Computed values

r²SCAN+D3(BJ)-ATM run on ordered Rb₀.₇₅K₀.₂₅I (Cmmm, No. 65), -3% biaxial strain in the (001) plane, other dimensions held finished: lowest q = 0 optical phonon frequency ν_opt (minus sign if imaginary) = 19.29 cm⁻¹, relative permittivity εr (electronic contribution, averaged over directions) = 2.792, long-wavelength refractive index n∞ averaged over polarisation directions = 1.671
r2SCAN run on GeSn₄C (Cm, No. 8), at 3 GPa finished: lowest q = 0 optical phonon frequency ν_opt (minus sign if imaginary) = 30.84 cm⁻¹
PBEsol run on MgSc₂GeO₆ (P-3m1, No. 164), +1.6% biaxial strain in the (0001) plane finished: lowest q = 0 optical phonon frequency ν_opt (minus sign if imaginary) = 69.02 cm⁻¹
PET-MAD-S 1.6 (machine-learned potential) run on SrCaMg4Zn2Sn2 (Amm2) finished: lowest q = 0 optical phonon frequency ν_opt (minus sign if imaginary) = 69.85 cm⁻¹
PET-OMat-S (machine-learned potential) run on CrZnAl2 (I-4m2) finished: lowest q = 0 optical phonon frequency ν_opt (minus sign if imaginary) = 175.3 cm⁻¹
PBEsol run on Pb3CdTe4 (C2/m) finished: lowest q = 0 optical phonon frequency ν_opt (minus sign if imaginary) = 43.91 cm⁻¹
GFN1-xTB (tight binding) run on PbSe₂ (Pa-3, No. 205) finished: lowest q = 0 optical phonon frequency ν_opt (minus sign if imaginary) = 37.66 cm⁻¹
PBEsol run on TaRhPtCu (F-43m, No. 216) finished: lowest q = 0 optical phonon frequency ν_opt (minus sign if imaginary) = 132.9 cm⁻¹
PBEsol run on CuTl₂PSe₂ (I-4m2, No. 119) (remark: metallic, and in good metals electrons carry most of the heat; the lattice part leaves out scattering by electrons, so may be too high) finished: lowest q = 0 optical phonon frequency ν_opt (minus sign if imaginary) = 32.20 cm⁻¹, κl,avg (300 K) = 5.458 W/(m·K), lattice contribution to the thermal conductivity normal to the c axis at 300 K = 6.149 W/(m·K), mean κ_lat of the monoisotopic crystal at T = 300 K = 5.484 W/(m·K)
LDA run on ε-InSe (P-6m2, No. 187), +0.8% uniaxial strain along [0001] finished: lowest q = 0 optical phonon frequency ν_opt (minus sign if imaginary) = 16.61 cm⁻¹
LDA run on cinnabar (HgS) (P3₂21, No. 154) finished: lowest q = 0 optical phonon frequency ν_opt (minus sign if imaginary) = 31.25 cm⁻¹
optPBE-vdW run on Na₂Rh (Fm-3m, No. 225) finished: lowest q = 0 optical phonon frequency ν_opt (minus sign if imaginary) = 146.6 cm⁻¹